DFT results

According to PET-MAD-S 1.6 (machine-learned potential), the (10-10) facet of hexagonal Pd₂SbZr (P6₃/mmc) (7.7 Å film) has a surface energy of 1.41 J/m2.